DFT results

Crystal; Space group; Case; Method; Remark; Result; measured
AlB2; P6/mmm; -; DFT-PBEsol; -; "rigidity modulus 125 GPa; Young's modulus E 307 GPa"; Young's modulus = 412 GPa
CsNaSe; P4/nmm; -; hybrid DFT (HSE06); -; "computed Eg (direct) 3.23 eV; computed electronic band gap Eg with SOC included 2.97 eV"; -
Ag2SnTe3; Imm2; (010)-oriented surface; r2SCAN+rVV10; -; electron work function 4.82 eV; -
Ca2ZnN; Cmcm; -; DFT (r2SCAN); -; computed E_gap 0.00 eV; -
Mg4Te3Se; P-4m2; (100) surface, atoms: as cut; r2SCAN+rVV10; -; "semi-local DFT ionization potential (IP) 5.23 eV; semilocal EA 2.39 eV"; -
Ti5Ge4; Pnma; -; DFT (r2SCAN); -; average formation energy E_f for a vacancy set 1.76 eV; -
Mg4Rh3Ag; R-3m; -; r2SCAN+rVV10; -; "crystallographic density Dx 7.04 g/cc; decomposition energy ΔEd (compound minus competing phases) 3 meV per atom; E_coh per atom 3.91 eV/atom; density of states at the Fermi energy 0.36 per eV per atom"; -
Hf15Sn; P-6m2; no spin; DFT (r2SCAN); -; "crystallographic density Dx 13.08 g/cc; E_coh per atom 6.22 eV/atom; density of states at the Fermi energy 0.752 per eV per atom"; -
SrHf3N4; R-3m; -; DFT (r2SCAN); -; heat of formation -1.76 eV/atom; -
Sc3Zn3O; Fd-3m; (100)-oriented surface; DFT (r2SCAN); -; γ_surf 1.65 J m-2; -
Ca3Ti8SnF40; Cm; -; PBE0; -; net magnetic moment μ 0.00 μB/atom; -
Sr8Pd23MoO32; I-4m2; -; hybrid DFT (HSE06); the magnetic order is undecided; net magnetic moment μ 0.04 μB/atom; -